DFT results

## orthorhombic SnSc2Sb in Cmcm, interstitial N atom (N_i)
r2SCAN meta-GGA results
binding energy of a single interstitial N atom: 0.64 eV
lattice volume expansion due to a single nitrogen interstitial: 9.4 Å^3
change in the cell's net magnetic moment due to a single nitrogen interstitial: 0.00 μ_B

## tetragonal Nb3Te2 in I4/mmm
r2SCAN+D4 results
exfoliation energy: 22.4 meV/Å^2
E_exf (no vdW term): 7.97 meV/Å^2

## monoclinic Nb2SrO6 in P2_1/c
r2SCAN meta-GGA results
D_calc: 5.14 g/cc
energy relative to competing phases: -32 meV per atom
cohesive energy (E_coh): 6.65 eV per atom
observed: density = 5.11 g/cm³ (monoclinic, 298 K)

## orthorhombic Bi4TlNa(130) in Cmcm
r2SCAN+rVV10 results
remark: perhaps lowered by a distortion
surface energy: 0.38 J/m^2

## tetragonal ordered In0.2Al0.8Sb in I-4
r2SCAN meta-GGA results
total magnetic moment per atom: 0.00 Bohr magnetons per atom

## LuThNi10 in Pmmm
r2SCAN meta-GGA results
D_calc: 10.32 g/cc
energy relative to competing phases: 3 meV per atom
cohesive energy (E_coh): 5.06 eV per atom
total DOS at the Fermi energy: 0.74 per eV per atom

## rhombohedral RuPt7N16 in R-3
r2SCAN meta-GGA results
total magnetic moment per atom: 0.00 Bohr magnetons per atom

## tetragonal Ta4N5 in I4/m
r2SCAN+rVV10 results
bulk modulus K: 319 GPa

## rhombohedral Mg6YLa(01-18) in R-3m
r2SCAN meta-GGA results
remark: on (01−18), nearest to La
energy barrier for H2 dissociation from the molecularly adsorbed state (r²SCAN): 0.06 eV
r2SCAN saddle-point energy for H2 dissociation: -0.18 eV

## NaHf5N6 in C2/m
r2SCAN meta-GGA results
modulus of rigidity (G): 179 GPa
modulus of elasticity in tension: 432 GPa

## orthorhombic La4GeTe3(201) in Cmmm
r2SCAN+rVV10 results
surface energy: 0.66 J/m^2

## Ag5Hg4P8Cl5 in C2/m, (110) surface
r2SCAN meta-GGA results
remark: perhaps lowered by a distortion
surface energy: 0.53 J/m^2